## NaSrAs (F-43m), (110) face, 7.6 Å thin film
HISS+SOC results
calculated lowest direct band-gap energy E_dir: 1.449 eV

## Y2Sc5N7 (C2/m), (001) face, 14.3 Å thin film
DFT (LDA) results
calculated lowest direct band-gap energy E_dir: 0.412 eV